Computed values

- Ru(C6H6)(chd)* to Ru(cyclo[CCHCHCHCHCH])(chd)* + H* conversion on the (0001) surface of ruthenium precovered with 1.3 C6H6 per nm², 1.59 nm² cell, chd: 1,3-cyclohexadiene: r2SCAN+rVV10//rev-vdW-DF2 (remark: the same calculation in rev-vdW-DF2 missed its lab check on clean surfaces' barriers; an adsorbate's ring lies on the surface, and has nearly left its metal; the barrier may be too high, as the path starts above the reactants' lowest state) reverse reaction barrier with respect to separately adsorbed products 3.25 eV
- Si2H6* dissociation to 2 SiH3* on the Mo(110) surface covered with 1.7 (CH3)3CN per nm², surface cell area 1.75 nm²: rev-vdW-DF2 (remark: this method missed its lab check on clean surfaces' barriers; an adsorbed state may be short-lived; the path may rise further; only an estimate, as no saddle converged; further bonds break past the saddle) reverse reaction barrier with respect to separately adsorbed products 4.64 eV
- chlorine loss from adsorbed SiH2Cl2 (SiH2Cl2* → SiH2Cl* + Cl*) on the Si-terminated C54-TiSi2(111) slab carrying 4.4 preadsorbed CH3CH(CH3)O/nm², surface cell area 1.36 nm²: optB88-vdW//rev-vdW-DF2 (remark: the same calculation in rev-vdW-DF2 missed its lab check on clean surfaces' barriers; the surface itself rearranges; the layer rearranges into a higher form than its reference, and a lower one may exist; the layer has a lower arrangement that the search missed; counts from the reactant's rearranged layer; the top may be too high, as its layer is in a higher form than the reactant's; the search may have missed a lower arrangement of the layer; getting through the layer probably has a higher barrier) reverse reaction barrier with respect to separately adsorbed products 0.67 eV
- the reaction CH2CHCH2* → CH2CHCH* + H* on Ni-terminated δ-Ni2Si(100) (axes b < a < c) precovered with 11.5 Si per nm², 1.05 nm² cell: r2SCAN+rVV10//rev-vdW-DF2 (remark: the same calculation in rev-vdW-DF2 missed its lab check on clean surfaces' barriers; the surface itself rearranges; the layer rearranges into a higher form than its reference, and a lower one may exist; the barrier may be too high, as the path starts above the reactants' lowest state) reverse reaction barrier with respect to separately adsorbed products 1.26 eV